DFT results

formula	symmetry	theory	result
BaTi6O11	Cmc21	r2SCAN+U shifted to the HSE06 gap	refractive index n (λ → ∞) 2.63; clamped-ion dielectric permittivity ε(∞) 6.90; optical constant n at 589 nm 2.62; long-wavelength refractive-index anisotropy 0.203; birefringence Δn at 589 nm 0.582; direct absorption edge (α = 1 μm⁻¹) 1.31 eV
NiRu2Ga3	P4/mmm	r2SCAN meta-GGA	real part of the relative permittivity at 633 nm 4.0; Im(ε) at 633 nm 13